crystal & space group & method & result \\
\hline
NaBiWMoO$_8$ & I$\bar{4}$, tetragonal & r²SCAN shifted to the HSE06 gap & optical absorption edge at 1 μm⁻¹ (direct transitions only) 4.43 eV; calculated onset energy in excess of the band gap E$_g$ 0.41 eV; optical absorption edge at 10 μm⁻¹ (direct transitions only) 4.46 eV; α$_{dir}$(589 nm) 0.00 per μm; η$_{max}$ of an ideal 0.5 μm thick solar cell (direct transitions only) 0.0 % \\
Y5Ru2In & I4/mcm & r2SCAN & electronic density of states at the Fermi level N(E$_F$) 0.67 per eV per atom \\